Computed values

Task: estimate the DD-RSH-CAM with spin-orbit coupling result for Al$_{2}$SbAs in P-4m2.
Answer: calculated minimum direct energy gap less the fundamental gap with the dielectric-dependent range-separated hybrid DD-RSH-CAM 0.00 eV

Q: What does DD-RSH-CAM with spin-orbit coupling give for Cu2MgSiTe3S in Cm?
A: The calculated minimum direct energy gap less the fundamental gap with the dielectric-dependent range-separated hybrid DD-RSH-CAM is 0.06 eV.

Task: estimate the DD-RSH-CAM with spin-orbit coupling result for CuAl3PN5 in P21.
Answer: calculated minimum direct energy gap less the fundamental gap with the dielectric-dependent range-separated hybrid DD-RSH-CAM 0.20 eV

Q: What does DD-RSH-CAM with spin-orbit coupling give for LiSr$_{2}$CuAs$_{2}$ in P-6m2?
A: The calculated minimum direct energy gap less the fundamental gap with the dielectric-dependent range-separated hybrid DD-RSH-CAM is 0.07 eV.